Simulation summary

With r2SCAN, we obtain for B diffusion along the coherent interface of Rh(111) with Ru(0001) (matched at 1:1 surface cells, rotated by 0°, Ru strained by -0.6% and -0.6%) (remark: this method missed its lab check; an idealized interface) a relative energy of substitutional B, referenced to the most stable B state there of 1.28 eV and an interstitial B energy relative to the most stable B site there of 0.00 eV.